r2SCAN+SOC gives the (010) surface of LaY5As6 [C2/m] (6.2 Å film) (remark: doubtful: it includes the strain energy of another functional's geometry) a surface formation energy of 1.56 J/m^2.
DFT-PBEsol gives the (110) facet of ScPd₅Zn₄ [#123] (9.0 Å thick) an E_vac − EF of 4.48 eV.
SCAN+rVV10 predicts that a sheet of NbTe5 [Cmcm] (2 layers) has an E_vac − EF of 4.23 eV.
DFT-PBEsol gives a (101̄0)-oriented film of Zr₂NiZn₃ (film thickness ~9 Å, plane indexed on the ordered lattice, Li replacing the outermost Zn atoms) a density of electronic states g(E) within roughly 0.2 eV on either side of the Fermi level of 0.911 states/eV per atom, a spin polarisation near the Fermi level of 1.36 % and a largest on-site spin moment of 0.385 μB.
PBEsol+SOC predicts that W-site Fe (Fe_{W}) in CaWO₄ [#88] (25% Fe substitution) has a net spin magnetic moment per cell of 1.999 μB, a largest on-site spin moment of 1.235 μB and a largest orbital moment magnitude on any atom of 0.022 μB.
MS1 gives Ni-site Fe (Fe_{Ni}) in HfNiP [#187] (1 in every 12 substituted) (remark: doubtful: it includes the strain energy of another functional's geometry) an energy of substitution of 0.96 eV.
vdW-DF3-opt1 predicts that a neutral vacancy on the Mo sublattice (V_{Mo}) in MoRu₂Si [#123] (32-atom supercell, referenced to the pure elements) (remark: doubtful: it includes the strain energy of another functional's geometry) has an E_f of 3.00 eV.
BEEF-vdW predicts that BaHfAs2 [P63/mmc] has a density of electronic states g(E) within roughly 0.4 eV on either side of the Fermi level of 0.183 states/eV per atom.
B1WC predicts that Ag₂ZnGeTe₄ [#82] (remark: doubtful) has a computed largest energy gap near the Fermi level of 0.806 eV.
PET-OMat-S (machine-learned potential) gives the (110) facet of CsKAgSb [#40] (5.1 Å thick) a surface formation energy of 0.26 J/m^2.
BEEF-vdW predicts that Ba₂SrLu₄O₉ [#155] has a reciprocal of the direction-averaged inverse hole effective mass of 1.026 mₑ.
hybrid DFT (HSE06) gives Ag₂BiSbF₈ [#139] a formation energy of -1.95 eV per atom.
HISS predicts that the (001) facet of KGaSe₂ [#15] (10.7 Å thick) has an electron affinity (EA) of 2.45 eV.
hybrid DFT (HSE06) gives the (100) facet of AgSn₅Sb₄ [#139] (12.0 Å thick) a density of electronic states g(E) within roughly 0.2 eV on either side of the Fermi level of 0.320 states/eV per atom.
DFT-PBEsol gives BeZn₂Se₃ [#156] a shear modulus (VRH average) of 33.55 GPa, a Young's modulus (Voigt–Reuss–Hill average) of 86.58 GPa, a Poisson's ratio (Hill) of 0.290, a polycrystalline P-wave velocity of 4.729 km/s, a vt (polycrystal) of 2.570 km/s and an elastic Debye temperature θD of 311.8 K.
r2SCAN+D3(BJ) predicts that S-site P (P_{S}) (site 2 of 2) in ordered In₀.₈₇₅Ga₀.₁₂₅Se₀.₇₅S₀.₂₅ [#6] (1 in every 4 substituted) has a unit-cell edge length a of 6.895 Å, a lattice parameter b of 3.975 Å, a unit cell dimension c of 16.46 Å, an average distance from the impurity site to the 3 nearest atoms of 2.495 Å and an atomic volume change ΔΩ/Ω0 of -0.240 %.
MS-B86bl predicts that Se-site Sb (Sb_{Se}) (site 5 of 7) in TiPt₄S₃Se₇ [#8] (14.3% Sb substitution) has a density of electronic states g(E) within roughly 0.4 eV on either side of the Fermi level of 0.217 states/eV per atom.
r2SCAN+SOC predicts that TiTa2W3 [P4/mmm] has a density of electronic states g(E) within roughly 0.4 eV on either side of the Fermi level of 1.032 states/eV per atom.
MS1 gives the (10-10) surface of In2AlAs3 [P-3m1] (16.9 Å film) a density of electronic states g(E) within roughly 0.2 eV on either side of the Fermi level of 0.375 states/eV per atom.
r2SCAN+D3(BJ) gives a neutral Ti vacancy (10-fold site) in Ti3Te2 [I4/mmm] (45-atom cell, Ti-rich) an E_f of 2.56 eV.
DFT (r2SCAN) gives La substituting for Ba in BaSrPt2Ga2 [P-3m1] (1 in 4) (remark: doubtful: the k-mesh, or the interpolation on it, may be too coarse) a unit-cell edge length a of 4.384 Å, a unit cell dimension c of 8.913 Å, an average distance from the impurity site to the 12 nearest atoms of 3.376 Å and an atomic volume change ΔΩ/Ω0 of -1.927 %.
DFT-PBEsol predicts that O-site Cl (Cl_{O}) (next to 2 Ir and 1 W) in IrWO₅ [#38] (1 in every 20 substituted) has a density of electronic states g(E) within roughly 0.4 eV on either side of the Fermi level of 0.345 states/eV per atom.
SCAN gives a neutral vacancy on the Pt sublattice (V_{Pt}) (site 3 of 4) in Ti₂Pt₉Ge [#123] (24-atom supercell, referenced to the pure elements) (remark: doubtful: it includes the strain energy of another functional's geometry) an E_f of 1.99 eV.
hybrid DFT (HSE06) gives the (112̄0) facet of Ni₆In₂SnSb [#187] (8.3 Å thick) an E_vac − EF of 4.62 eV.
DFT-PBEsol predicts that a neutral vacancy on the O sublattice (V_{O}) (next to 1 Li and 1 Ru) in LiBa₄Ru₃O₁₂ [#229] (40-site supercell) (remark: not the ground state; doubtful: the cells may be in different spin or electronic states, so their differences needn't come from the stated change) has a density of electronic states g(E) within roughly 0.4 eV on either side of the Fermi level of 0.533 states/eV per atom, a spin polarisation near the Fermi level of 23.12 %, a net spin magnetic moment per cell of 5.238 μB and a largest on-site spin moment of 0.906 μB.
DFT-PBEsol predicts that the (010) facet of ordered In₀.₂Ga₀.₆Al₀.₂P [#8] (3.9 Å thick) has an electron affinity (EA) of 3.81 eV.
DFT-PBEsol predicts that ordered SrYAuSe₁.₅S₁.₅ [#6] (remark: doubtful: the cell and its end members may not have kept one structure) has an enthalpy of mixing ΔH_mix from the P21/m end members SrYAuSe₃ and SrYAuS₃ of 31.34 meV/atom.
DFT-PBEsol predicts that a neutral Co vacancy in CoCuSn2 [P-6m2] (32-atom cell, from the pure elements) has an E_f of 0.41 eV.
hybrid DFT (HSE06) gives the (110) facet of Ti₂FePtSb₂ [#122] (6.4 Å thick) a mean nearest-neighbor separation of 2.416 Å, a distance between the top and bottom atomic planes of the slab of 4.878 Å and a shortest nearest-neighbor distance of 2.146 Å.
r2SCAN-L predicts that a neutral S-on-Se antisite (site 1 of 4) in Cd6SSe4Te [Cm] (36-atom cell, from the pure elements) (remark: doubtful: it includes the strain energy of another functional's geometry) has an E_f of -0.16 eV.
r2SCAN+rVV10 predicts that the (110) surface of PdCrO4 [I41md] (8.9 Å film) (remark: doubtful: it includes the strain energy of another functional's geometry) has a surface formation energy of 1.21 J/m^2.
vdW-DF-C09 predicts that the (112̄0) facet of KOsF₆ [#148] (3.8 Å thick) has an electron affinity (EA) of 5.75 eV.